Q: What does DFT-r2SCAN give for an O atom (bonded to 2 In and 1 Ga; 2.03 Å from the defect) at interstitial H (charge +1; as a hydroxyl; nearest metals Ga at 2.3 Å, Ga at 2.4 Å, In at 2.6 Å, Ga at 3.0 Å and Ga at 3.0 Å) in amorphous InGaZnO4 (cooled at 3 K/ps) (remark: not checked against measurements; a learned potential made the glass; without the cell's charged background, about 0.2 eV higher per unit of positive charge; with the core hole its sign may differ)?
A: The initial-state O 1s core-level shift (CLS) from the mean O binding energy in the defect-free film is 0.14 eV and the O 1s BE shift (initial state only, same atom, defective minus pristine) is 0.10 eV.

Q: What does r2SCAN+rVV10 give for the etch step (*O)3Si(OH) + HF(g) → (*O)3SiF + H2O(g) (HF replacing OH, with a neighbouring group of the surface as the proton's relay) on α-quartz SiO2(10-10) with 7.6 vicinal silanols per nm² (lateral cell size: 1.31 nm²)?
A: The slab HOMO energy vs. vacuum before the reaction step is -8.50 eV, the lowest unoccupied level of the slab relative to the vacuum level before reaction is -2.06 eV, the highest occupied eigenvalue of the reacted slab, referenced to the vacuum level, with no gas-phase products present is -8.18 eV and the lowest unoccupied eigenvalue of the reacted slab, referenced to the vacuum level, with no gas-phase products present is -1.96 eV.